Simulation summary

formula; symmetry; functional; bulk modulus K calculated within the RPA [GPa]
YMgRh2IrZn; P3m1; the RPA on the bulk modulus (on r2SCAN's orbitals); 146